When Ba2Ag5BiSe2S4 (space group C2/m) is calculated with r²SCAN, the me* is 0.57 m0.